Simulation summary

[r2SCAN+SOC] NbS (space group P3̄m1), Zr(Nb), 1 in 18: energy of substitution = -1.33 eV
[r²SCAN] B2 RhAl (space group Pm3̄m), Sb(Al), 1 in 16: energy of substitution = 3.35 eV
[PET-MAD-S 1.6 (machine-learned potential)] Rb₂Cu₂ZrS₄ (space group P1̄), Sr(Rb), 1 in 6: energy of substitution = -0.80 eV
[HSE] Ir₃Ni₄ (space group I4/mmm), Ru(Ir) (next to 8 Ir and 4 Ni), 1 in 15: energy of substitution = 0.14 eV
[HSE] W₂RuNi (space group P4/mmm), Ir(Ru), 1 in 8 (remark: doubtful: it includes the strain energy of another functional's geometry): energy of substitution = -0.64 eV
[rVV10] ZrSe₃ (space group P2₁/m), Ru(Zr), 1 in 8: energy of substitution = 4.56 eV
[MS1] Mg₆InAl (space group P4/mmm), Mn(Mg) (next to 4 In and 8 Mg), 1 in 24 (remark: doubtful: it includes the strain energy of another functional's geometry): energy of substitution = 0.44 eV
[r²SCAN] Fe11Si5 (space group Pm-3m), Mo substituting for Fe (next to 3 Fe and 5 Si), 1 in 22 (remark: doubtful): energy of substitution = 0.46 eV
[GGA-PBEsol] Al₈PAs₆Sb (space group Pmm2), Si(P), 1 in 4 (remark: doubtful): energy of substitution = 2.18 eV
[GGA-PBEsol] In2GaP2As (space group Cm), Cd substituting for In (next to 1 As and 3 P), 1 in 12: energy of substitution = 0.81 eV
[SCAN+rVV10] SrRu₂IrGa₄ (space group R3̄m), Pt(Ir), 1 in 4 (remark: doubtful: it includes the strain energy of another functional's geometry): energy of substitution = -0.57 eV
[HSE] LuCuSi (space group P6₃/mmc), Ca(Lu), 1 in 8: energy of substitution = 0.82 eV
[GGA-PBEsol] alpha-GeTe (space group R3m), Zn(Ge), 1 in 16: energy of substitution = 0.01 eV
[r²SCAN] rhombohedral LaAlO3 (space group R-3c), Ag substituting for Al, 1 in 8: energy of substitution = 10.23 eV
[rVV10] Zr2TiSn2Se10 (space group P3m1), Al substituting for Sn (site 1 of 2), 1 in 6: energy of substitution = -0.71 eV
[PBEsol+D3] In6Te2Se3S (space group P3m1), Sn substituting for In (site 6 of 6), 1 in 18 (remark: doubtful: it includes the strain energy of another functional's geometry): energy of substitution = 0.91 eV